Task: estimate the r2SCAN result for a random substitutional alloy of Au<sub>0.254</sub>Ir<sub>0.746</sub> (Fm-3m, cubic).
Answer: average Ir–Ir nearest-neighbor distance 2.74 Å, average Ir–Au nearest-neighbor distance 2.81 Å and average Au–Au nearest-neighbor distance 2.79 Å

Q: What does r2SCAN give for a random substitutional alloy of InAs<sub>0.021</sub>N<sub>0.979</sub> (P6<sub>3</sub>mc, hexagonal)?
A: The average In–N nearest-neighbor distance is 2.17 Å and the average In–As nearest-neighbor distance is 2.50 Å.

Task: estimate the r2SCAN result for a random substitutional alloy of Cu<sub>0.75</sub>Fe<sub>2.25</sub>Sn (P6<sub>3</sub>/mmc, hexagonal).
Answer: average Fe–Fe nearest-neighbor distance 2.66 Å, average Fe–Cu nearest-neighbor distance 2.72 Å, average Fe–Sn nearest-neighbor distance 2.77 Å, average Cu–Cu nearest-neighbor distance 2.67 Å and average Cu–Sn nearest-neighbor distance 2.73 Å

Q: What does r2SCAN give for a random substitutional alloy of Sc<sub>0.5</sub>Y<sub>0.5</sub>B<sub>2</sub> (P6/mmm, hexagonal)?
A: The average Y–B nearest-neighbor distance is 2.65 Å and the average Sc–B nearest-neighbor distance is 2.61 Å.

Q: What does r2SCAN give for a random substitutional alloy of Zr<sub>2</sub>Si<sub>0.75</sub>Ir<sub>0.25</sub> (I4/mcm, tetragonal)?
A: The average Zr–Si nearest-neighbor distance is 2.82 Å, the average Zr–Ir nearest-neighbor distance is 2.83 Å, the average Si–Si nearest-neighbor distance is 2.69 Å, the average Si–Ir nearest-neighbor distance is 2.68 Å and the average Ir–Ir nearest-neighbor distance is 2.68 Å.

Q: What does r2SCAN give for a random alloy of Ta2Ni0.25Si0.75 (I4/mcm)?
A: The average Ta–Ni nearest-neighbor distance is 2.62 Å, the average Ta–Si nearest-neighbor distance is 2.64 Å, the average Ni–Ni nearest-neighbor distance is 2.47 Å, the average Ni–Si nearest-neighbor distance is 2.43 Å and the average Si–Si nearest-neighbor distance is 2.54 Å.

Q: What does r2SCAN+rVV10 give for a random substitutional alloy of AgAl<sub>0.25</sub>In<sub>0.75</sub>Te<sub>2</sub> (I-42d, tetragonal)?
A: The average In–Te nearest-neighbor distance is 2.80 Å and the average Al–Te nearest-neighbor distance is 2.64 Å.

Task: estimate the r2SCAN result for a random alloy of Cu2Ti0.25La0.75In (Fm-3m).
Answer: average Cu–Ti nearest-neighbor distance 2.61 Å and average Cu–La nearest-neighbor distance 3.04 Å

Task: estimate the r2SCAN result for a random substitutional alloy of Ca<sub>4</sub>Ir<sub>0.5</sub>Pd<sub>0.5</sub>O<sub>6</sub> (R-3c, rhombohedral).
Answer: average Ir–O nearest-neighbor distance 2.03 Å and average Pd–O nearest-neighbor distance 2.02 Å

Q: What does r2SCAN give for a random substitutional alloy of Y<sub>0.267</sub>La<sub>0.733</sub>Ir<sub>3</sub>B<sub>2</sub> (P6/mmm, hexagonal)?
A: The average La–La nearest-neighbor distance is 3.11 Å, the average La–Y nearest-neighbor distance is 3.13 Å, the average La–Ir nearest-neighbor distance is 3.18 Å, the average La–B nearest-neighbor distance is 3.19 Å, the average Y–Y nearest-neighbor distance is 3.11 Å and the average Y–Ir nearest-neighbor distance is 3.15 Å.

Q: What does r2SCAN+U give for a random substitutional alloy of Sr<sub>0.25</sub>Ca<sub>0.75</sub>V<sub>4</sub>O<sub>9</sub> (P4/n, tetragonal)?
A: The average Ca–O nearest-neighbor distance is 2.45 Å and the average Sr–O nearest-neighbor distance is 2.54 Å.

Q: What does r2SCAN give for a random alloy of Nb1.25Fe0.75O5 (C2/c)?
A: The average Nb–O nearest-neighbor distance is 2.00 Å and the average Fe–O nearest-neighbor distance is 1.86 Å.